| Compound | Symmetry | Functional | Result |
|---|---|---|---|
| Y3Ni3Ir | Cmcm, No. 63 | DFT-r2SCAN | unscreened plasma energy of free electrons 2.53 eV; least unscreened plasma energy over polarisations 1.87 eV; lowest plasmon 12.97 eV; plasmonic quality −ε1/ε2 at 633 nm 0.06; sunlight absorbed by an opaque piece 40 %; daylight through a 10 nm film 21 % |
| Tb5Tl3 | I4/mcm, No. 140 | DFT-r2SCAN | elastic constant (C11) 123 GPa; elastic constant (C12) 35.8 GPa; elastic constant (C13) 36.6 GPa; elastic constant (C33) 62.1 GPa; elastic constant (C44) 0.4 GPa; elastic constant (C66) 43.2 GPa |
| Cs2RuI2F4 | C2/m, No. 12 | r2SCAN+rVV10 | electron mass (at 19° from the normal to the ab plane) 4.8 m_e; electron mass (along b) 12 m_e; electron mass (at 19° from a) 25 m_e |
| GdY2N3 | P-3m1, No. 164 | DFT-r2SCAN | magnetisation 0.91 T |
| Y2Ru2Ir3B4 | Fmmm, No. 69 | DFT-r2SCAN | calculated band gap 0.00 eV |
| La2Ni3AgSb4 | P-4m2, No. 115 | DFT-r2SCAN | plasma frequency 3.12 eV; rms Fermi velocity 4.61 ×10⁵ m/s; resistivity times mean free path 25.1 ×10⁻¹⁶ Ω m²; lowest plasma frequency 2.70 eV; highest plasma frequency 3.31 eV; resistivity times mean free path along best axis 22.2 ×10⁻¹⁶ Ω m² |
| Fe3Co5 | C2, No. 5 | DFT-r2SCAN | resistivity times mean free path along worst axis 8.75 ×10⁻¹⁶ Ω m²; spin polarisation of current 66 % |
| Mg6PdSn | P4/mmm, No. 123 | DFT-r2SCAN | colour CIELAB (L*) 88; colour CIELAB (a*) 3; colour CIELAB (b*) -1; colour CIELAB (C*) 3 |